NiB (Cmcm), (100) surface, 5.8 Å film / MACE-MPA-0 (machine-learned potential) / γ_surf 2.68 J m-2